First-principles data

Ta$_3$ZrC$_4$ (Pm$\bar{3}$m, cubic) | r2SCAN | net magnetic moment μ: 0.00 μ_B/atom